Within HSE06, NbNaSe2 in P6_3/mmc is found to have a calculated bandgap energy of 0.98 eV.

Within HSE06, UON in Pnma is found to have a calculated bandgap energy of 1.72 eV.

InNaK2Br4 in P4/mmm was studied in HSE06, where its calculated bandgap energy equals 2.36 eV.

Within r²SCAN, Pa2VN3 in Immm is found to have a calculated bandgap energy of 0.00 eV.

Within HSE06, barium thorate in Pnma is found to have a calculated bandgap energy of 5.53 eV.

Al2In4Pt5 in P3m1 was studied in r²SCAN, where its calculated bandgap energy equals 0.00 eV.

Within HSE06, radium azide in P2_1/m is found to have a calculated bandgap energy of 5.22 eV.

sodium zinc antimonide in P4/nmm was studied in HSEsol, where its calculated bandgap energy equals 0.00 eV.

Within HSE06, Tl2AgAuCl4 in P42/mcm is found to have a calculated bandgap energy of 2.68 eV.

Within DD-r²SCANH with spin-orbit coupling, HfBe2Ba2O6 in C222 is found to have a calculated bandgap energy of 6.75 eV.

ZnPbF6 in R-3 was studied in GGA-PBE, where its calculated bandgap energy equals 1.93 eV.

BaSr2RhO5 in Immm was studied in r²SCAN, where its calculated bandgap energy equals 0.26 eV.

Within r²SCAN+rVV10, Si16Sb8As30Te9 in P-3 is found to have a calculated bandgap energy of 0.18 eV.

(SCl2)(POCl3) in C2/m was studied in r²SCAN+D4, where its calculated bandgap energy equals 2.54 eV.

Within HSE06, GaScZnO4 in R3m is found to have a calculated bandgap energy of 4.25 eV.

Within TASK, AlLuCaO4 in C2/m is found to have a calculated bandgap energy of 5.42 eV.

CuTlSb2Te4 in Cmc2_1 was studied in HSE06, where its calculated bandgap energy equals 0.55 eV.

Within HSE06, TaBa2TlO6 in Fm-3m is found to have a calculated bandgap energy of 3.96 eV.

Mn5Na2I12 in P2/m was studied in r²SCAN+U, where its calculated bandgap energy equals 3.13 eV.

CuMnBaAs2 in P4_2/mmc was studied in r²SCAN, where its calculated bandgap energy equals 0.00 eV.

Within DD-r²SCANH, CaAlF5 in P21/c is found to have a calculated bandgap energy of 13.72 eV.

In the lab, ZnLaPO (P4/nmm) shows a band gap of 1.5 eV (approximate). ZnLaPO in P4/nmm was studied in r²SCAN, where its calculated bandgap energy equals 0.91 eV.

Within r²SCAN, LaCuZn4Si2 in P4/mmm is found to have a calculated bandgap energy of 0.00 eV.

In experiments on BN (hexagonal, P63/mmc), the band gap is 6.4 eV (approximate). wurtzite boron nitride was studied in HSE06, where its calculated bandgap energy equals 6.53 eV.

GaPd3 in Pnma was studied in GGA-PBE, where its calculated bandgap energy equals 0.00 eV.

Cs2AuSb in Cmcm was studied in r²SCAN, where its calculated bandgap energy equals 1.33 eV.

MnLiGe2O6 in C2/c was studied in r²SCAN, where its calculated bandgap energy equals 1.23 eV.

Within r²SCANh, LiCuB2Se4 in I-4 is found to have a calculated bandgap energy of 2.58 eV.

In the lab, SnO (P4/nmm) shows a band gap of 0.7 eV (indirect, optical absorption). Within HSE06, SnO in Cmce is found to have a calculated bandgap energy of 2.09 eV.

Na2C2O5 in C2 was studied in HSE06, where its calculated bandgap energy equals 7.00 eV.

LaTeI in Pmmn was studied in HSE06, where its calculated bandgap energy equals 2.58 eV.

Within r²SCAN, NbTaCr2O8 in Imm2 is found to have a calculated bandgap energy of 1.90 eV.